HSE06 hybrid DFT predicts that Y6In2C (Fm-3m) has a computed band gap of 0.00 eV.